Simulation summary

| Compound | Symmetry | Functional | Result |
|---|---|---|---|
| cubic Mg6 S8 Zr1 | Fm-3m | r²SCAN | mean Bader basin volume (Mg) 5.7 Å³; mean Bader basin volume (Zr) 11.9 Å³; mean Bader basin volume (S) 29.8 Å³ |
| Ni2MnTe3 | C2/m | r²SCAN | site moments (Mn) 3.90 μB |
| triclinic C5H6O4 | P-1 | HSE06 | computed band gap 5.1 eV |
| tetragonal Fe4 Ti5 Zn1 | P4/mmm | r²SCAN | shear modulus 87.8 GPa; Young's modulus 220 GPa; Poisson ratio 0.25; density 6.56 g/cm³; hydrostatic bulk modulus 150 GPa; universal anisotropy index 0.05 |